DFT-PBE run on 4H-Au (#194), (0001) surface plane, 16.8 Å thick film finished: vacuum work function = 5.2 eV; vs measured: Au (Fm-3m): work function = 5.1 eV (approximate)
vdW-DF-cx run on BrOTi (#59), two-dimensional structure, 2 layers thick finished: vacuum work function = 4.7 eV
DFT-PBEsol run on Ni2InBi (Pmn21), (100) surface, 6.0 Å film finished: vacuum work function = 4.5 eV
optB86b-vdW run on Au₃Cu, (111) slab, thickness ≈ 9 Å finished: vacuum work function = 5.2 eV
DFT-PBEsol run on CrB-type BNi, (001) surface plane, 6.0 Å thick film finished: vacuum work function = 5.3 eV
DFT-r2SCAN run on Fe₃Ni₂ (#139), (110) surface plane, 7.1 Å thick film finished: vacuum work function = 4.5 eV
r²SCAN+D3(BJ) run on PdTa2Se5 (Cmcm), sheet, 1 layer finished: vacuum work function = 5.2 eV
DFT-PBEsol run on HfO₄Zr, (001) slab, film thickness ca. 7 Å, Miller indices {100} in the underlying tetragonal lattice, S substitution at the outermost O positions finished: vacuum work function = 4.3 eV
DFT-PBE run on AlAu, (100) slab, thickness ~13 Å, Sn replacing the outermost Al atoms finished: vacuum work function = 4.3 eV
DFT (LDA) run on MgI2, neutral I vacancy in a sheet, 36-atom cell (remark: doubtful: a missing or small moment may come from starting with too little spin, or none) finished: vacuum work function = 3.7 eV
BLYP run on β-Sn3N4 (P63/m), (0001) surface, 5.2 Å film finished: vacuum work function = 5.5 eV
DFT-PBE run on TaW (Cmmm), (100) surface, 6.5 Å film finished: vacuum work function = 4.0 eV
DFT-PBE run on PtSeTe, neutral Te-site vacancy (site 1 of 3) in a sheet, periodic cell with 36 atoms finished: vacuum work function = 5.0 eV
DFT-PBE run on Sr2FeO4, (001) film, about 12 Å thick (on the ordered crystal's own axes) finished: vacuum work function = 2.5 eV
DFT-PBEsol run on MnSe2 (Pa-3), (001) surface, 11.6 Å film (remark: not the ground state) finished: vacuum work function = 4.8 eV
DFT (LDA) run on hcp Ti, (11-20) surface plane, 7.2 Å thick film finished: vacuum work function = 2.7 eV; vs measured: Ti (hcp, P63/mmc): work function = 4.33 eV